Computed values

formula & space group & functional & result \\
\hline
YbTc2O8 & P-3m1 & r2SCAN+rVV10 & states at Fermi level with spin-orbit coupling 0.54 per eV per atom \\
hexagonal Sn2Ga3CuY3 & P-62m & r2SCAN & states at Fermi level with spin-orbit coupling 0.35 per eV per atom \\
hexagonal MoW2Te2S4 & P-6m2 & r2SCAN+rVV10 & states at Fermi level with spin-orbit coupling 0.03 per eV per atom \\
orthorhombic PtRhNiGe & Fmmm & r2SCAN & states at Fermi level with spin-orbit coupling 0.50 per eV per atom \\
monoclinic Cr5Te6Se2 & C2/m & r2SCAN & states at Fermi level with spin-orbit coupling 0.33 per eV per atom \\
hexagonal Ir3TmB2 & P6/mmm & r2SCAN & states at Fermi level with spin-orbit coupling 0.32 per eV per atom \\
La2Pd2SnP & P-6m2 & r2SCAN & states at Fermi level with spin-orbit coupling 0.41 per eV per atom \\
Nb4WMo3 & P4/mmm & r2SCAN & states at Fermi level with spin-orbit coupling 0.56 per eV per atom \\
orthorhombic PtPd14Fe & Amm2 & r2SCAN & states at Fermi level with spin-orbit coupling 1.12 per eV per atom \\
monoclinic Zn4Ir2La3 & C2/m & r2SCAN & states at Fermi level with spin-orbit coupling 0.64 per eV per atom; cohesive energy with spin-orbit coupling 3.92 eV/atom \\
orthorhombic Ga3Ir2Sc & Cmcm & r2SCAN & states at Fermi level with spin-orbit coupling 0.37 per eV per atom \\
tetragonal Al2Ir3Mn & P4/mmm & r2SCAN & states at Fermi level with spin-orbit coupling 0.21 per eV per atom; cohesive energy with spin-orbit coupling 5.76 eV/atom \\
trigonal HgSbAs & P3m1 & r2SCAN+rVV10 & states at Fermi level with spin-orbit coupling 0.28 per eV per atom \\
orthorhombic RuTaZr2 & Imm2 & r2SCAN & states at Fermi level with spin-orbit coupling 0.81 per eV per atom; cohesive energy with spin-orbit coupling 6.46 eV/atom \\
tetragonal Ga2Pt2NiFeTi2 & P-4m2 & r2SCAN & states at Fermi level with spin-orbit coupling 0.48 per eV per atom \\
monoclinic Al2MnTl3Te6 & C2/m & r2SCAN+rVV10 & states at Fermi level with spin-orbit coupling 0.29 per eV per atom \\
cubic PdV6Sb & Pm-3 & r2SCAN & states at Fermi level with spin-orbit coupling 1.13 per eV per atom \\
monoclinic Pt7Ca3Si4 & C2/m & r2SCAN & states at Fermi level with spin-orbit coupling 0.36 per eV per atom; cohesive energy with spin-orbit coupling 5.32 eV/atom \\
hexagonal IrLaAs & P6_3/mmc & r2SCAN & states at Fermi level with spin-orbit coupling 0.90 per eV per atom \\
VCrPt2 & P4/mmm & r2SCAN & states at Fermi level with spin-orbit coupling 0.70 per eV per atom; cohesive energy with spin-orbit coupling 5.14 eV/atom \\
rhombohedral Np3ScLi4S8 & R-3m & r2SCAN & states at Fermi level with spin-orbit coupling 0.03 per eV per atom \\
hexagonal Pt3Fe & P6_3/mmc & r2SCAN & states at Fermi level with spin-orbit coupling 0.65 per eV per atom; cohesive energy with spin-orbit coupling 5.24 eV/atom \\
trigonal Au2AgK3Cl9 & P-3m1 & r2SCAN+rVV10 & states at Fermi level with spin-orbit coupling 0.15 per eV per atom \\
Sr2MnInTe5 & Cmc21 & r2SCAN+rVV10 & states at Fermi level with spin-orbit coupling 0.20 per eV per atom \\